First-principles data

orthorhombic titanium silicide TiSi (Pnma), vacancy-assisted indium migration, Si-site substitution plus Si vacancy, b < c < a cell convention | RPBE on r2SCAN geometries (remark: not checked against measurements) | E_b(solute–vacancy), with E_b > 0 for attraction: 0.30 eV
Ti diffusion along the coincidence interface of Cu(111) with Si-terminated 3C-SiC(111), matched at 13:9 surface cells, rotated by 13.9°, SiC strained by -1.4% and -1.4% | r²SCAN (remark: this method missed its lab check; an idealized interface) | activation energy for diffusion along [-101] (including any defect formation energy): 2.27 eV | activation energy for diffusion along [1-21] (including any defect formation energy): 2.27 eV | activation energy difference relative to bulk diffusion, along the easiest direction: 0.40 eV | ΔQ + E_seg for the direction of lowest activation energy, with ΔQ = Q_gb − Q_bulk: -0.55 eV
reaction Rh(acac)(cod)* → Rh(acac)* + cod* on Rh(211) precovered with 11.2 H per nm², 1.78 nm² cell, acac: acetylacetonate, cod: 1,5-cyclooctadiene | harmonic transition-state theory on RPBE//rev-vdW-DF2 (remark: a lower path may have been missed; only an estimate, as no saddle converged; may be too fast, as any rise to the separated fragments isn't counted; the reactant is unbound in this method, so this means little) | log10 k_fwd (s⁻¹) at 200 °C: 6.7 | log10 k_fwd (s⁻¹) at 300 °C: 7.8 | log10 k_fwd (s⁻¹) at 400 °C: 8.6
wurtzite GaN, defect pair of silicon replacing gallium and cadmium replacing gallium, ground-state structure at each charge state q | DD-r2SCAN (remark: not checked against measurements) | (0/+) charge transition level above the VBM: 0.39 eV | pressure coefficient of the (+1/0) charge transition level with respect to the valence band edge: -4 meV/GPa | pressure coefficient of the (+1/0) transition level relative to the conduction band, as depth below the CBM: 41 meV/GPa
RuCl2(CO)3/RuAl(100) (Al termination, CH3CH(CH2)CH3 precoverage 1.9 nm⁻²), 1.07 nm² of surface per periodic cell | RPBE//rev-vdW-DF2 (remark: the same calculation in rev-vdW-DF2 missed its lab check on clean surfaces; it may split as it lands) | adsorbate binding energy (negative = attractive): -2.75 eV
hydroxylated (010) face of beta-Ga2O3 bearing 5.8 terminal and 5.8 bridging OH groups per square nanometer, O atom (bonded to C, and to Ga of the surface; accepting an H bond from O) of intact adsorbed HCOOH, coverage 0.73 × 10¹⁴ cm⁻² | r2SCAN ΔSCF on r2SCAN+rVV10 geometries (remark: not checked against measurements; partly dissociated, with a bond stretched by over 18%; at best metastable, as a reacted form is lower) | O 1s XPS chemical shift referenced to the O atom bonded to C in the free HCOOH molecule: -1.06 eV | initial-state contribution to the O 1s core-level shift relative to O bonded to C in gas-phase HCOOH: 0.86 eV | final-state effect on the O 1s core-electron binding energy shift from O bonded to C in gaseous HCOOH: -1.92 eV
the reaction Ti(C6H6)2* → Ti(C6H6)* + C6H6* on Si-terminated C54-TiSi2(111) precovered with 1.7 C6H6 per nm², 1.82 nm² cell | rev-vdW-DF2 (remark: this method missed its lab check on clean surfaces' barriers; the path may rise further; any barrier to entering the layer is left out; only an estimate, as no saddle converged) | apparent activation energy relative to the gas-phase reactant: -0.34 eV
non-crystalline In-Zn oxide of metal composition In:Zn = 1:2, Zn atom (bonded to 5 O at 1.94 to 2.32 Å), melt-quench model no. 5, without defects | LAK on r2SCAN geometries (remark: such values missed their lab check; a learned potential made the glass) | ⁶⁷Zn quadrupolar coupling constant C_Q: 27.8 MHz
trigonal SiO2 (P3_121), decohesion between adjacent (11-20) planes, α-quartz, corrugated cleavage surfaces interlocking by 1.05 Å, both O-terminated | r²SCAN (remark: on a k-mesh that may miss the band edges) | theoretical energy gap E_g with the separation across the cleavage plane rigidly increased by 0.15 Å: 6.41 eV | theoretical energy gap E_g with the separation across the cleavage plane rigidly increased by 0.3 Å: 6.02 eV | theoretical energy gap E_g with the separation across the cleavage plane rigidly increased by 0.45 Å: 5.45 eV | theoretical energy gap E_g with the separation across the cleavage plane rigidly increased by 0.56 Å: 4.94 eV | theoretical energy gap E_g with the separation across the cleavage plane rigidly increased by 0.6 Å: 4.73 eV | theoretical energy gap E_g with the separation across the cleavage plane rigidly increased by 0.8 Å: 3.65 eV
Ru(0001), with a quarter layer of O in hcp hollows (2×2), recoil ejection of Ru from the surface, kick along the outward normal to the Ru atom, which has 10 Ru-Ru and 1 Ru-O bonds to the surface and lies 1.14 Å below the highest atom, 1.01 nm² cell at 0 K | r2SCAN molecular dynamics (remark: this method missed its lab check on differences between elements' cohesive energies; it probably has to squeeze past another atom; from the kinematics of one elastic head-on hit from behind, so not a sputtering threshold) | minimum incident He ion energy to reach the recoil threshold: 62.8 eV | minimum incident Ne ion energy to reach the recoil threshold: 16.6 eV | minimum incident Ar ion energy to reach the recoil threshold: 11.3 eV | minimum incident Kr ion energy to reach the recoil threshold: 9.29 eV | minimum incident Xe ion energy to reach the recoil threshold: 9.37 eV | critical electron-beam energy for recoil ejection: 322 keV
cyclo[CH(CH3)CH2CH2CH2CH2](ads) → cyclo[C(CH3)CH2CH2CH2CH2](ads) + H(ads) on Si-terminated ZrSi2(021), axes ordered c < a < b | rev-vdW-DF2 (remark: not checked against measurements) | surface reaction energy ΔE, each adsorbate in its own cell: -0.45 eV
Sn_In with added F near the a-HfO2/a-In2O3 interface, 3.0 Å into the a-In2O3 from interface 1 | HSE (remark: one site in one model; includes a wider rearrangement of the stack; not checked against measurements) | binding energy versus interstitial F 5.8 Å into amorphous In2O3, positive if bound, p-type limit with E_F at the a-In2O3 VBM: -0.06 eV | E_b (positive if bound) vs. interstitial F 5.8 Å into amorphous In2O3, E_F at mid-gap of amorphous In2O3: -0.06 eV